Relaxed structures from a DFT study of an O vacancy near the interface of orthorhombic HfO2(100) on amorphous Al2O3

They can include metastable forms and reference structures, such as a clean host or a free molecule. Learned potentials proposed many of the starting structures, and made any amorphous part.

A periodic cell (Al108Hf100O361), relaxed in HSE06:
569
Lattice="11.312 11.2991 0 -11.2096 11.2991 0 0 0 24.4026" pbc="T T T"
O -4.119 15.251 0.044
O 7.143 15.251 0.038
O -7.651 8.153 0.11
O 3.614 8.152 0.118
O -3.778 8.678 0.116
O 7.48 8.683 0.123
O -6.77 10.74 0.091
O 4.489 10.739 0.094
O -5.026 12.891 0.095
O 6.235 12.89 0.091
O 1.384 3.402 0.162
O -2.669 6.099 0.162
O 1.432 14.7 0.159
O -6.526 15.781 0.248
O 4.732 15.776 0.235
O -2.62 17.401 0.167
O -1.213 10.05 0.372
O 10.047 10.052 0.37
O -0.169 6.463 0.529
O -9.443 10.961 0.526
O 1.817 10.958 0.528
O -2.252 13.485 0.498
O 9.009 13.486 0.496
O -0.117 17.763 0.526
Hf -4.86 11.063 0.936
Hf 6.402 11.062 0.937
Hf -2.429 4.241 1.136
Hf 4.136 6.372 1.063
Hf -9.305 12.96 1.12
Hf 1.953 12.959 1.119
Hf -2.378 15.542 1.137
Hf 4.186 17.669 1.052
Hf -0.197 8.331 1.216
Hf -0.148 19.631 1.212
Hf 1.07 5.068 1.417
Hf 1.121 16.366 1.413
Hf -3.734 7.197 1.499
Hf -8.013 9.699 1.458
Hf 3.246 9.698 1.464
Hf -1.366 11.922 1.546
Hf 9.896 11.925 1.545
Hf -5.686 14.327 1.466
Hf 5.574 14.329 1.458
Hf -3.683 18.503 1.509
O -7.443 13.11 1.822
O 3.816 13.107 1.817
O -3.114 10.908 1.968
O 8.149 10.912 1.966
O -0.658 4.037 2.077
O 1.544 8.558 2.074
O -0.609 15.338 2.08
O 1.594 19.86 2.069
O -5.354 6.162 2.226
O 5.894 6.197 2.267
O -1.831 7.907 2.407
O -1.781 19.209 2.399
O 0.436 1.154 2.482
O 2.805 5.634 2.521
O -6.17 10.182 2.455
O 5.091 10.18 2.457
O 0.485 12.45 2.483
O 7.348 14.708 2.548
O 2.855 16.931 2.515
O -3.912 14.71 2.554
O -7.401 7.97 2.717
O 3.859 7.969 2.735
O -5.161 12.509 2.686
O 6.1 12.508 2.682
O 1.634 3.393 2.768
O -2.918 5.65 2.779
O -0.708 10.234 2.837
O 1.682 14.689 2.765
O -2.87 16.952 2.781
O -0.652 21.536 2.834
O 0.404 6.363 3.123
O -4.165 8.514 3.113
O 7.1 8.523 3.121
O -8.598 10.889 3.132
O 2.661 10.889 3.132
O 0.456 17.664 3.119
O -1.83 13.058 3.218
O 9.431 13.06 3.218
O -6.323 15.242 3.23
O 4.934 15.229 3.224
Hf -2.475 9.622 3.686
Hf 8.792 9.628 3.686
Hf -6.868 11.935 3.71
Hf 4.392 11.936 3.704
Hf -0.145 2.885 3.762
Hf -4.68 5.109 3.844
Hf 2.121 7.397 3.782
Hf -0.096 14.184 3.763
Hf 2.172 18.699 3.77
Hf -4.62 16.408 3.853
Hf 3.068 4.074 4.111
Hf -1.406 6.338 4.068
Hf -5.94 8.616 4.081
Hf 5.326 8.617 4.091
Hf -10.442 10.854 4.094
Hf 0.816 10.853 4.094
Hf -3.67 13.126 4.069
Hf 7.588 13.131 4.066
Hf 3.119 15.369 4.104
Hf -1.351 17.639 4.068
O -3.557 11.063 4.628
O 7.705 11.067 4.628
O -8.029 13.313 4.629
O 3.225 13.308 4.625
O 1.011 20.118 4.649
O -1.288 4.311 4.666
O -5.822 6.578 4.699
O 0.963 8.82 4.656
O -1.239 15.609 4.667
O 5.502 6.584 4.788
O 0.162 1.291 5.113
O 2.417 5.814 5.123
O -2.07 8.081 5.073
O -6.576 10.362 5.103
O 4.681 10.361 5.099
O 0.211 12.588 5.113
O 2.467 17.115 5.116
O -2.01 19.382 5.057
O -4.287 14.827 5.174
O 6.968 14.831 5.172
O -5.423 12.599 5.348
O 5.834 12.596 5.342
O 1.313 3.539 5.386
O -3.193 5.809 5.358
O -7.709 8.091 5.356
O 3.565 8.078 5.367
O -0.924 10.333 5.405
O 10.336 10.336 5.403
O 1.358 14.839 5.384
O -3.138 17.106 5.365
O -0.183 6.551 5.816
O -4.669 8.826 5.808
O 6.589 8.838 5.818
O -9.175 11.053 5.834
O 2.083 11.051 5.835
O -2.405 13.324 5.825
O 8.852 13.325 5.825
O -6.878 15.599 5.849
O 4.371 15.581 5.843
O -0.131 17.849 5.812
Hf -2.549 4.07 6.392
Hf 4.246 6.338 6.423
Hf -0.296 8.598 6.378
Hf -4.776 10.862 6.37
Hf 6.488 10.865 6.369
Hf -9.261 13.083 6.385
Hf 1.996 13.083 6.382
Hf -2.507 15.37 6.391
Hf 4.262 17.638 6.387
Hf -0.248 19.896 6.374
Hf 0.966 5.123 6.715
Hf -3.528 7.39 6.702
Hf -8.011 9.653 6.728
Hf 3.248 9.651 6.721
Hf -1.269 11.909 6.71
Hf 9.994 11.912 6.707
Hf -5.727 14.174 6.734
Hf 5.523 14.157 6.732
Hf 1.01 16.422 6.716
Hf -3.496 18.688 6.702
O -0.726 3.964 7.296
O -5.208 6.229 7.251
O 1.529 8.54 7.29
O -2.976 10.77 7.3
O 8.288 10.776 7.301
O -7.441 13.009 7.294
O 3.817 12.997 7.291
O -0.69 15.279 7.305
O 1.579 19.84 7.288
O 0.466 1.114 7.717
O 2.738 5.638 7.705
O -1.76 7.922 7.744
O 0.518 12.412 7.716
O 7.295 14.698 7.749
O 2.783 16.942 7.697
O -1.703 19.214 7.74
O -6.217 10.165 7.776
O 5.044 10.158 7.77
O -3.951 14.683 7.76
O 1.609 3.371 8.026
O -2.841 5.643 7.963
O -7.37 7.915 7.972
O 3.892 7.902 7.962
O -0.641 10.154 7.998
O -5.083 12.437 8.005
O 6.176 12.434 8.004
O 1.657 14.672 8.024
O -2.847 16.97 7.958
O -0.588 21.455 7.994
O 0.394 6.256 8.449
O 7.178 8.47 8.444
O 0.442 17.555 8.45
O -4.1 8.472 8.452
O 2.698 10.746 8.49
O -8.562 10.755 8.491
O -1.827 13.039 8.478
O 9.429 13.048 8.475
O -6.314 15.255 8.486
O 4.947 15.255 8.48
Hf -0.192 2.844 9.019
Hf -4.656 5.127 8.989
Hf 2.118 7.349 8.981
Hf -2.432 9.668 9.047
Hf 8.839 9.671 9.043
Hf -6.831 11.87 9.019
Hf 4.427 11.861 9.021
Hf -0.142 14.143 9.021
Hf -4.619 16.419 8.983
Hf 2.17 18.649 8.98
Hf 3.087 3.988 9.349
Hf -1.413 6.356 9.336
Hf -10.427 10.764 9.283
Hf 0.833 10.763 9.283
Hf 3.144 15.286 9.347
Hf -1.373 17.658 9.327
Hf -5.889 8.535 9.385
Hf 5.384 8.515 9.351
Hf -3.631 13.129 9.404
Hf 7.627 13.129 9.402
O -5.909 6.494 9.816
O 5.346 6.481 9.777
O 0.939 8.757 9.908
O -8.023 13.248 9.918
O 3.238 13.246 9.915
O 0.993 20.058 9.906
O -1.231 4.332 9.984
O -3.57 11.104 9.958
O 7.695 11.105 9.953
O -1.19 15.631 9.974
O 2.433 5.714 10.226
O 2.491 17.014 10.222
O 0.195 1.19 10.28
O 0.248 12.488 10.279
O -4.232 14.866 10.339
O 7.03 14.868 10.338
O -1.998 8.085 10.393
O -1.945 19.384 10.388
O -3.232 5.851 10.516
O -6.534 10.298 10.482
O 4.729 10.29 10.472
O -3.179 17.15 10.515
O -7.747 8.028 10.631
O 3.516 8.021 10.622
O -0.986 10.382 10.595
O 10.276 10.381 10.594
O 1.303 3.46 10.691
O -5.493 12.626 10.679
O 5.769 12.623 10.675
O 1.353 14.76 10.689
O -4.53 8.846 11.002
O 6.734 8.841 10.985
O -2.361 13.315 11.15
O 8.896 13.315 11.15
O -0.196 6.581 11.174
O -9.164 10.88 11.174
O 2.099 10.88 11.171
O -6.878 15.524 11.208
O 4.384 15.521 11.208
O -0.145 17.88 11.165
Hf -9.339 12.854 11.492
Hf 1.922 12.855 11.49
Hf -2.67 4.135 11.625
Hf 4.073 6.255 11.6
Hf -0.248 8.706 11.622
Hf -2.619 15.437 11.622
Hf 4.135 17.554 11.6
Hf -0.195 20.004 11.619
Hf -4.771 10.81 11.674
Hf 6.489 10.802 11.664
Hf 0.792 5.025 11.878
Hf -3.422 7.378 11.939
Hf 0.848 16.328 11.874
Hf -3.369 18.678 11.931
Hf -7.883 9.506 12.088
Hf 3.381 9.502 12.077
Hf -1.239 11.904 12.143
Hf 10.021 11.903 12.142
Hf -5.889 14.026 12.181
Hf 5.372 14.022 12.181
O -5.38 6.781 12.331
O 5.877 6.783 12.312
O -0.861 4.085 12.637
O -0.807 15.388 12.63
O 2.356 5.892 12.71
O -2.867 10.629 12.669
O 8.393 10.625 12.663
O -7.809 13.259 12.725
O 3.452 13.259 12.723
O 2.409 17.195 12.707
O 1.492 8.494 12.758
O 1.542 19.795 12.76
O 0.398 1.621 12.9
O 0.45 12.922 12.899
O -4.123 14.677 12.939
O 7.139 14.674 12.94
O -2.961 5.677 13.071
O -1.619 8.052 13.096
O 5.192 9.766 13.147
O -0.2 10.303 13.079
O -2.91 16.977 13.068
O -1.567 19.35 13.092
O -0.151 21.601 13.078
O -6.07 9.777 13.157
O -5.115 12.22 13.172
O 6.144 12.213 13.167
O -7.458 7.683 13.394
O 3.801 7.678 13.387
O -3.9 8.211 13.813
O 7.361 8.208 13.807
O -1.864 1.934 13.889
Al -0.332 2.948 13.924
O 1.362 3.853 13.874
Al -5.655 7.754 13.871
Al 5.604 7.756 13.859
O -8.409 10.404 13.871
O 2.857 10.4 13.864
O -1.813 13.237 13.888
Al -0.281 14.252 13.919
O 1.415 15.153 13.874
Al 2.1 7.132 14.016
Al -2.619 9.47 14.046
Al 8.643 9.468 14.041
Al 2.153 18.432 14.016
O -6.806 15.066 14.11
O 4.457 15.067 14.108
Al 2.88 2.875 14.154
Al 1.189 9.878 14.161
Al 2.933 14.176 14.152
Al 1.235 21.177 14.163
Al -3.316 14.009 14.333
Al 7.947 14.008 14.335
O 0.314 6.338 14.43
O 0.367 17.637 14.427
Al -3.6 5.712 14.715
Al -1.119 7.326 14.704
Al -3.551 17.013 14.71
Al -1.068 18.623 14.7
O -5.35 6.05 14.781
O 5.908 6.052 14.771
Al -4.839 11.63 14.799
Al 6.422 11.628 14.794
Al -7.067 9.915 14.976
Al 4.194 9.913 14.973
Al 4.46 5.137 15.176
O -3.51 10.513 15.23
O 7.751 10.511 15.225
Al 4.511 16.434 15.177
O 2.75 5.79 15.329
O 1.576 8.392 15.259
O 2.801 17.088 15.329
O 1.626 19.691 15.261
O -3.19 4.116 15.396
Al 0.969 4.935 15.375
O -1.264 9.019 15.367
O -3.143 15.418 15.393
Al 1.021 16.236 15.373
O -1.212 20.315 15.364
O -6.022 8.488 15.462
O 5.238 8.486 15.456
O -4.247 13.107 15.468
O 7.013 13.105 15.466
O -8.887 13.402 15.529
O 2.382 13.401 15.528
O -0.489 3.838 15.565
O -10.497 10.941 15.604
O 0.768 10.942 15.602
O -0.439 15.141 15.561
O -2.367 6.572 15.707
O -2.316 17.869 15.704
O -6.217 11.286 15.773
O 5.046 11.282 15.77
O -8.043 9.915 16.497
O 3.218 9.915 16.493
Al -9.564 12.198 16.487
Al 1.704 12.197 16.485
Al -1.917 3.964 16.639
Al -0.29 9.929 16.555
Al -1.869 15.27 16.634
Al -0.242 21.225 16.555
O 4.425 4.863 16.93
Al 2.202 8.612 16.917
Al -3.088 10.265 16.925
Al 8.171 10.263 16.92
O 4.475 16.16 16.93
Al 2.252 19.911 16.918
Al -5.172 8.112 16.968
Al 6.087 8.11 16.962
O 1.156 5.218 17.197
Al -3.915 13.284 17.16
Al 7.345 13.281 17.158
O 1.205 16.517 17.196
O -2.22 2.31 17.266
O -3.438 8.593 17.293
O 7.821 8.591 17.288
O -2.167 13.615 17.259
O -4.639 6.432 17.408
O -1.489 10.856 17.418
O 9.768 10.851 17.416
Al 2.959 16.943 17.449
O -4.588 17.73 17.404
Al 2.909 5.645 17.45
Al -6.934 10.967 17.461
Al 4.329 10.964 17.459
Al -2.735 6.856 17.633
Al -2.685 18.155 17.629
O 0.459 1.376 17.733
O 3.087 7.364 17.741
O -3.947 11.595 17.729
O 7.308 11.591 17.724
O 0.516 12.678 17.729
O 3.136 18.661 17.742
O 0.718 9.146 17.782
O -8.425 11.953 17.832
O 2.839 11.952 17.832
O 0.767 20.444 17.783
O -5.936 9.389 17.893
O 5.324 9.385 17.89
O -4.793 14.505 17.895
O 6.467 14.503 17.893
Al -5.298 16.14 17.895
Al 5.962 16.139 17.892
O -2.295 5.061 17.966
O -2.248 16.361 17.966
O -0.977 7.144 18.23
Al -1.145 12.488 18.195
Al 10.109 12.479 18.208
O -0.929 18.442 18.231
Al 0.208 5.843 18.567
Al 0.257 17.14 18.567
O -6.179 11.579 18.994
O 5.081 11.569 18.998
Al -9.574 12.397 19.146
Al 1.687 12.394 19.146
O 3.094 5.341 19.274
Al 0.041 8.323 19.279
O 3.143 16.637 19.273
Al 0.089 19.621 19.279
Al -4.342 11.408 19.443
Al 6.921 11.406 19.441
O 1.208 6.989 19.461
O 1.257 18.286 19.462
Al -6.284 9.214 19.581
Al 4.979 9.218 19.579
O 1.662 2.851 19.719
O -3.313 6.79 19.707
Al 3.045 7.234 19.73
O 1.711 14.147 19.719
O -5.386 16.235 19.659
O 5.873 16.233 19.655
O -3.265 18.089 19.712
Al 3.095 18.53 19.73
O -1.113 2.119 19.756
O -0.455 4.739 19.765
O -6.294 7.473 19.844
O 4.967 7.477 19.847
O -8.06 9.185 19.813
O 3.202 9.187 19.813
O -1.066 13.412 19.752
O -0.407 16.034 19.764
Al -2.261 5.135 19.941
Al -2.213 16.434 19.942
O -10.736 11.154 19.952
O 0.525 11.152 19.951
O -2.479 11.478 20
O 8.793 11.484 19.981
O -1.475 8.879 20.122
O -1.426 20.177 20.123
Al 3.036 3.884 20.222
Al 3.086 15.179 20.219
O -3.184 3.7 20.3
Al -4.987 6.45 20.325
Al 6.271 6.452 20.333
O -4.861 9.98 20.339
O 6.407 9.978 20.339
O 6.821 12.923 20.348
O -6.785 14.132 20.306
O 4.475 14.128 20.301
O -3.132 14.997 20.303
Al 0.077 3.204 20.393
Al -6.785 12.382 20.426
Al 4.474 12.378 20.427
O -4.444 12.926 20.351
Al 0.124 14.499 20.391
Al 6.289 14.674 20.447
O -8.468 11.864 20.495
O 2.791 11.863 20.496
Al -4.971 14.676 20.451
Al -1.051 10.562 20.644
Al 10.212 10.56 20.643
Al -2.655 13.274 20.62
Al 8.608 13.278 20.618
Al -9.216 10.219 20.726
Al 2.045 10.218 20.728
O 0.817 8.921 20.957
O 0.866 20.221 20.955
Al -2.394 7.679 21.128
Al -2.346 18.977 21.131
O -1.983 5.981 21.558
O -1.934 17.28 21.561
O 3.021 7.162 21.79
O 3.071 18.46 21.785
O 2.507 4.29 21.918
O -6.229 11.609 21.949
O 5.032 11.605 21.949
O 2.556 15.587 21.915
O -3.549 8.697 22.03
O 7.71 8.693 22.036
O 0.21 2.76 22.101
O -4.876 6.247 22.062
Al -4.958 10.268 22.088
Al 6.303 10.264 22.089
O 0.258 14.057 22.099
O -4.834 17.548 22.072
O -5.025 14.818 22.268
O 6.235 14.816 22.262
O 0.466 6.336 22.436
Al 0.275 8.091 22.393
O -8.497 10.078 22.403
O 2.764 10.077 22.406
O -1.002 10.548 22.395
O 10.256 10.55 22.393
O -2.515 13.365 22.391
O 8.747 13.364 22.388
O 0.515 17.636 22.433
Al 0.326 19.391 22.391
O -5.989 8.874 22.537
O 5.272 8.873 22.544
Al 2.126 5.892 22.636
Al 2.175 17.19 22.631
Al -7.688 8.532 22.787
Al 3.573 8.533 22.794
Al 1.782 2.982 22.897
O -1.433 7.973 22.887
Al 1.831 14.279 22.895
O -1.382 19.273 22.889
Al -4.702 7.765 23.099
Al 6.558 7.764 23.11
Al -7.578 11.449 23.097
Al 3.683 11.449 23.099
Al -1.241 5.995 23.283
Al -1.192 17.296 23.286
Al -1.118 2.474 23.404
Al -2.448 9.561 23.388
Al 8.812 9.563 23.389
O -3.86 10.847 23.38
O 7.401 10.848 23.378
O -8.484 12.91 23.395
O 2.774 12.908 23.394
Al -3.968 13.791 23.362
Al -1.067 13.773 23.405
Al 7.292 13.79 23.358
Al -5.185 16.272 23.396
Al 6.076 16.272 23.388
O -1.258 4.223 23.771
O 0.819 8.912 23.819
Al 0.263 10.654 23.793
O -1.208 15.523 23.772
O 0.869 20.214 23.816
Al 0.314 21.955 23.791
O -0.145 1.11 24.212
O -0.095 12.408 24.214
O -5.367 6.668 24.317
O 5.903 6.665 24.335
O 2.428 5.824 24.361
O 2.477 17.121 24.355
